Calculated properties

formula	case	functional	TS distance between the O and In atoms that become bonded [Å]	TS distance between the H and As atoms that become bonded [Å]	TS bond length of the O–H bond that is cleaved [Å]	lower bound on the size of the imaginary frequency along the reaction coordinate at the TS [cm⁻¹]
clean (110) face of InAs	reaction H2O(g) → OH* + H* (dissociative adsorption; OH goes to the In atom and H to the As atom) at two bonded surface atoms (bare In and bare As), 1.57 nm² cell	r2SCAN+rVV10	2.08	1.65	1.55	502